| Formula | Theory | Remark | Relative energy of substitutional Ag, referenced to the most stable Ag state there [eV] | Energy difference between the substitutional Ag–vacancy pair on Au sites and the most stable state of Ag there [eV] | Relative energy of the Ag interstitial or interstitialcy, referenced to the most stable Ag state there [eV] |
|---|---|---|---|---|---|
| Ag diffusion along the Σ9 (221)[1-10] symmetric tilt grain boundary in fcc Au | RPBE | the same calculation in r2SCAN missed its lab check | 0.00 | 0.25 | 0.72 |